DFT results

LAK on r2SCAN geometries gives an In atom (neighbours O at 2.04, 2.11, 2.15, 2.16 and 2.21 Å; nearest metal In at 3.13 Å; 2.56 Å from the defect) at an O vacancy (charge +1; the missing O was bonded to 2 In and 1 Ga; nearest metals Ga at 2.0 Å, In at 2.3 Å, In at 2.6 Å, Zn at 2.8 Å and In at 3.1 Å) in amorphous InGaZnO4 cooled from the melt at 270 K/ps (remark: a learned potential made the glass; this form is never the stable one in HSE06) a net s spin on the atom (in its PAW sphere) of 0.003 electrons, a net p spin on the atom (in its PAW sphere) of 0.002 electrons and a net d spin on the atom (in its PAW sphere) of 0.002 electrons.